First-principles data

Within CCSD(T)//ωB97X-D3(BJ), gaseous MoCpMe(CO) (name: carbonyl(cyclopentadienyl)(methyl)molybdenum) (remark: not checked against measurements) is found to have a first VDE of the corresponding monoanion of 1.67 eV.

Within CCSD(T)//ωB97X-D3(BJ), gaseous InMe3(OMe2) (name: (dimethyl ether)trimethylindium) (remark: not checked against measurements; the ion is at best metastable) is found to have a VDE (anion optimizes to a loose complex of fragments) of 1.11 eV.

Within r²SCAN-D4//ωB97X-D3(BJ), gaseous CoCp(CO)(NCMe) (name: (acetonitrile)(carbonyl)(cyclopentadienyl)cobalt) (remark: not checked against measurements; another form is lower in this method) is found to have a VDE (anion optimizes to a loose complex of fragments) of 1.95 eV.

gaseous Cr(C6H6)(CO)3 (name: (benzene)tricarbonylchromium) was studied in B2GP-PLYP-D3(BJ)//ωB97X-D3(BJ) (remark: not checked against measurements; the double hybrid and the other functionals disagree; spin-contaminated; the ion is at best metastable), where its first VDE of the corresponding monoanion equals -0.06 eV.

Within CCSD(T)//ωB97X-D3(BJ), gaseous SnMe3(OSiH3) (name: trimethyl(siloxo)tin) (remark: not checked against measurements; the ion is at best metastable) is found to have a first VDE of the corresponding monoanion of 1.69 eV.